HfZr2S3Se3 (Cm), sheet, 1 layer by r²SCAN+D3(BJ) => cleavage energy 0.3 J/m²
YbOBr (P4/nmm), nanosheet, 2-layer by optB86b-vdW => cleavage energy 0.3 J/m²
Y2GeCl2 (R-3m), nanosheet, 3-layer by rVV10 => cleavage energy 0.3 J/m²
TaHf3Se8 (P2/m), nanosheet, 2-layer by rVV10 => cleavage energy 0.4 J/m²
USb2O6 (C2/m), nanosheet, 1 ML by rVV10 => cleavage energy 0.7 J/m²
ScSe5 (Cmcm), nanosheet, 1 ML by LDA => cleavage energy 0.2 J/m²
ScSbSe3 (P2_1/m), nanosheet, 2-layer by HSE06+D3 => cleavage energy 0.2 J/m²
ZrF4 (Ccce), nanosheet, 3-layer by PET-OMat-S+D3(BJ) (machine-learned potential) => cleavage energy 0.3 J/m²
InGeS3 (C2/m), nanosheet, 1 ML by r²SCAN+D3(BJ)-ATM => cleavage energy 0.2 J/m²
In8TeS2Se5 (Pm), sheet, 1 layer by HSE06+D3 => cleavage energy 0.2 J/m²
Hf2SiAsTe2 (P-4m2), nanosheet, 2-layer by LDA (remark: doubtful) => cleavage energy 0.2 J/m²
NbSe2Cl2 (P-1), nanosheet, 1 ML by PET-OMat-S+D3(BJ) (machine-learned potential) => cleavage energy 0.3 J/m²